With r²SCAN, we obtain for oxygen vacancy with incorporated fluorine near the interface between amorphous HfO2 and the amorphous SiO2 beneath it (a-HfO2 side of interface 1, d = 5.5 Å) (remark: one site in one model; a lower structure may be missing; not checked against measurements) an Eb(F) referenced to F interstitial 4.7 Å inside a-HfO2, bound > 0, EF = EV of a-HfO2 of 2.22 eV and a binding energy versus interstitial F 4.7 Å into amorphous HfO2, positive if bound, EF at the center of the a-HfO2 band gap of 2.22 eV.